DFT results

[PET-OMAD-S (machine-learned potential)] In₂Ga₂AsSb₃ (P4̄m2): formation enthalpy = -0.12 eV atom⁻¹
[optB88-vdW] IrPtNiSi3 (R3m) (remark: doubtful: it includes the strain energy of another functional's geometry): formation enthalpy = -0.34 eV atom⁻¹
[PBEsol] Mg4AuCu3 (P4/mmm): formation enthalpy = -0.20 eV atom⁻¹
[SevenNet-l3i5 (machine-learned potential)] WPtAgAl (F-43m): formation enthalpy = 0.26 eV atom⁻¹
[BEEF-vdW] LuTaSe4 (P2/c): formation enthalpy = -1.00 eV atom⁻¹
[PBEsol] NaMgBO3 (P-1): formation enthalpy = -2.42 eV atom⁻¹
[PBEsol] MgSc2HfO6 (R3): formation enthalpy = -3.40 eV atom⁻¹
[PBEsol] Na3AlGa2O6 (C2/m): formation enthalpy = -2.12 eV atom⁻¹
[PET-OMat-S (machine-learned potential)] Y₂Sc₂Ge₂N (I4/mmm): formation enthalpy = -1.21 eV atom⁻¹
[r2SCAN] HfTiRh6 (P4/mmm): formation enthalpy = -0.72 eV atom⁻¹
[HSE06] Sc₃NiCu₂ (P4/mmm) (remark: doubtful: it includes the strain energy of another functional's geometry): formation enthalpy = -0.34 eV atom⁻¹
[SOGGA] AuGeSb (P3m1): formation enthalpy = 0.00 eV atom⁻¹
[LDA] Hf2TiN (Immm): formation enthalpy = -1.16 eV atom⁻¹
[RPA@r²SCAN] MgZnMo₂N₄ (P3̄m1): formation enthalpy = -0.60 eV atom⁻¹
[optB88-vdW] Sn₂SiGe₂ (R3m) (remark: doubtful: it includes the strain energy of another functional's geometry): formation enthalpy = 0.09 eV atom⁻¹
[WC] Nb₃Zn (Pm3̄n): formation enthalpy = 0.00 eV atom⁻¹